{"compound": "ScAlO3", "space_group": "#8", "method": "LAK", "remark": "doubtful: it includes the strain energy of another functional's geometry", "formation energy [eV per atom]": -3.47}
{"compound": "BeSiN2", "space_group": "#156", "method": "PET-OMat-S (machine-learned potential)", "formation energy [eV per atom]": -1.12}
{"compound": "Ba2SrSn3O9", "space_group": "#164", "method": "PBE", "formation energy [eV per atom]": -2.17}
{"compound": "CrMnPGe", "space_group": "#8", "method": "LDA", "remark": "doubtful: it includes the strain energy of another functional's geometry", "formation energy [eV per atom]": -0.33}
{"compound": "AgTlSe2", "space_group": "#122", "method": "PET-OMat-S (machine-learned potential)", "formation energy [eV per atom]": -0.20}
{"compound": "NaSrSn2O6", "space_group": "Cmmm", "method": "PBE", "remark": "doubtful: it includes the strain energy of another functional's geometry", "formation energy [eV per atom]": -1.58}
{"compound": "Cs4BiTaH12", "space_group": "#164", "method": "PBEsol", "formation energy [eV per atom]": 0.13}
{"compound": "VCr2Ta3C6", "space_group": "#143", "method": "r²SCAN", "remark": "doubtful: it includes the strain energy of another functional's geometry", "formation energy [eV per atom]": 0.04}
{"compound": "Ga5InN6", "space_group": "#156", "method": "LDA", "remark": "doubtful: it includes the strain energy of another functional's geometry", "formation energy [eV per atom]": -0.58}
{"compound": "ordered Ta0.5Nb0.5Se4", "space_group": "#89", "method": "PET-MAD-S 1.6 (machine-learned potential)", "formation energy [eV per atom]": -0.59}
{"compound": "CoPt3Al2", "space_group": "Pmma", "method": "PBE", "formation energy [eV per atom]": -0.74}
{"compound": "Pb3Hg3Sb2WO14", "space_group": "#150", "method": "PBE", "formation energy [eV per atom]": -1.09}
{"compound": "SrH2", "space_group": "#225", "method": "PBEsol", "formation energy [eV per atom]": -0.55, "measured": "SrH2 (distorted PbCl2 type, Pnma): formation enthalpy = -42.3 kcal/mol"}
{"compound": "TaAsI", "space_group": "#187", "method": "PBE+D3(BJ)", "formation energy [eV per atom]": -0.14}
{"compound": "ScBa2BiO6", "space_group": "#123", "method": "LDA", "formation energy [eV per atom]": -2.75}
{"compound": "RuCoIr2Si8", "space_group": "#10", "method": "LAK", "formation energy [eV per atom]": -0.30}
{"compound": "Cs2Li3MnO4", "space_group": "#72", "method": "PBE+U", "formation energy [eV per atom]": -1.91}
{"compound": "ScB2N3", "space_group": "C2/m", "method": "LDA", "remark": "doubtful: it includes the strain energy of another functional's geometry", "formation energy [eV per atom]": -1.49}
{"compound": "InAlO3", "space_group": "#160", "method": "PBE", "formation energy [eV per atom]": -1.83}
{"compound": "MnVAsBi", "space_group": "#156", "method": "SevenNet-l3i5 (machine-learned potential)", "formation energy [eV per atom]": -0.01}
{"compound": "InScO3", "space_group": "P3m1", "method": "LDA", "formation energy [eV per atom]": -2.76}
{"compound": "SnTe", "space_group": "P-6m2", "method": "PBE", "formation energy [eV per atom]": -0.16, "measured": "SnTe (Fm-3m): formation enthalpy = -60.7 kJ/mol, or -0.315 eV/atom (298 K)"}
{"compound": "TaNb5C6", "space_group": "#25", "method": "PET-OMAD-S (machine-learned potential)", "formation energy [eV per atom]": -0.26}
{"compound": "TaMoB4", "space_group": "Pmmm", "method": "MACE-MPA-0 (machine-learned potential)", "formation energy [eV per atom]": -0.48}